First-principles data

At the r2SCAN level, V_O + 2 H near the a-SiO<sub>2</sub>/a-InGaZnO<sub>4</sub> interface (3.1 Å from interface 2 on the amorphous InGaZnO<sub>4</sub> side) (remark: one site in one model; not checked against measurements) shows a H binding energy, positive when bound, referenced to 2 separate H_i 6.0 Å into a-InGaZnO<sub>4</sub>, E<sub>F</sub> at the CBM of a-InGaZnO<sub>4</sub> of -0.47 eV.